First-principles data

tetragonal Zn2GaPN4 [I-4, No. 82] was studied in RS-DDH, where its calculated electronic band gap equals 4.1 eV.
Within TPSS, orthorhombic BaPbSn2O6 [Pmm2, No. 25] (under biaxial strain of -4.5% in the (010) plane, other dimensions fixed) is found to have a calculated electronic band gap of 2.5 eV.
Within TPSS, Pb2SnO4 [I4/mmm] (at 12 GPa) is found to have a V/N of 14 Å³ per atom.
trigonal CsLiHgF6 [P-31c, No. 163] was studied in r2SCAN, where its ΔEf equals -1.9 eV atom⁻¹.